Computed values

Calculations on HfTiGeSi3 in C2 with MACE-MPA-0 (machine-learned potential) yield an incompressibility of 145 GPa.

Calculations on CsAlS2 in No. 227 with MACE-MPA-0 (machine-learned potential) yield an incompressibility of 38 GPa.

With PET-OMAD-S (machine-learned potential), we obtain for L10 PdAu in P4/mmm an incompressibility of 177 GPa.

Calculations on Ga6AlInO12 in No. 1 with MACE-MPA-0 (machine-learned potential) yield an incompressibility of 139 GPa.

With DFT (LDA), we obtain for Ag2HgSiTe4 in No. 121 an incompressibility of 54 GPa.

With MACE-MPA-0 (machine-learned potential), we obtain for Ga10P8SbAs in Pm an incompressibility of 74 GPa.

With PET-OMat-S (machine-learned potential), we obtain for Nb6PbSi in Pm-3 an incompressibility of 151 GPa.

With PET-OMat-S (machine-learned potential), we obtain for PdNiIn3 in No. 156 an incompressibility of 89 GPa.

Calculations on CoZn4O5 in No. 71 with rigid-ion Morse (force field) yield an incompressibility of 184 GPa.

Calculations on Ge4SSe3 in Pm with rev-vdW-DF2 yield an incompressibility of 30 GPa.

With GFN1-xTB (tight binding), we obtain for Al4AsP3 in No. 215 an incompressibility of 70 GPa.

With PET-OMat-S+D3(BJ) (machine-learned potential), we obtain for NaCuCl2 in No. 156 an incompressibility of 34 GPa.

Calculations on Li3TlSe3 in No. 221 with revPBE yield an incompressibility of 32 GPa.

With DFT-PBEsol, we obtain for SrCaOsH6 in No. 216 an incompressibility of 58 GPa.

Calculations on TiVGeSi3 in No. 5 with PET-OMAD-S (machine-learned potential) yield an incompressibility of 148 GPa.

Calculations on In2Ga3AlSb3As3 in No. 8 with MACE-MPA-0+D3(BJ) (machine-learned potential) yield an incompressibility of 56 GPa.

Calculations on Sc2NiAl3 in No. 164 with DFT-PBEsol yield an incompressibility of 95 GPa.

Calculations on Ti8C3N in No. 21 with GFN1-xTB (tight binding) yield an incompressibility of 207 GPa.

With SevenNet-l3i5 (machine-learned potential), we obtain for Al8AsP7 in No. 156 an incompressibility of 83 GPa.

Calculations on Cd3ZnSe4 in No. 25 with PET-OMat-S+D3(BJ) (machine-learned potential) yield an incompressibility of 52 GPa.

With DFT-r2SCAN, we obtain for InGa3As2Sb2 in No. 42 an incompressibility of 57 GPa.

With SevenNet-l3i5 (machine-learned potential), we obtain for Ag11CuSn4 in No. 25 an incompressibility of 82 GPa.

Calculations on Al3GaP2As2 in Pm with GFN1-xTB (tight binding) yield an incompressibility of 67 GPa.

Calculations on Be3B2O6 in No. 136 with MACE-MPA-0 (machine-learned potential) yield an incompressibility of 194 GPa.